First-principles data

We ran PBEsol on diffusion of the Si self-interstitial along the coincidence interface of B20 CoSi(001) with Ti(0001) (matched at 6:15 surface cells, rotated by 0°, Ti strained by 3.4% and -0.5%) (remark: the same calculation in r2SCAN missed its lab check; an idealized interface; metastable, as the host can rebuild around the defect; not relaxed in its magnetic state; the defect's lowest form includes an antisite, and might come apart; the interface was relaxed in a higher electronic state) and found that its segregation energy from the same defect in bulk CoSi (negative if bound) is -5.95 eV.
We ran r2SCAN on diffusion of the interstitial N along the coincidence interface of B20 CoSi(001) with Ti-terminated TiN(111) (matched at 6:15 surface cells, rotated by 0°, TiN strained by 1.5% and -2.4%) (remark: this method missed its lab check; an idealized interface; the host has moments that may be an artifact; not relaxed in its magnetic state; r2SCAN probably overstates its magnetism; the interface was relaxed in a higher electronic state) and found that its segregation energy from the same defect in bulk CoSi (negative if bound) is -3.67 eV.